PBEsol+SOC gives intermetallic NiCu2Al (space group P4/mmm, #123) a computed energy gap of 0.00 eV.

As measured, HfSe2 (phase not stated) at ambient pressure has a band gap of 1.13 eV (single crystal, 298 K, indirect, E perpendicular to c, optical transmission). revPBE0 gives hafnium selenide (HfSe2) (space group R-3m, #166) (at 2 GPa) a computed energy gap of 1.54 eV.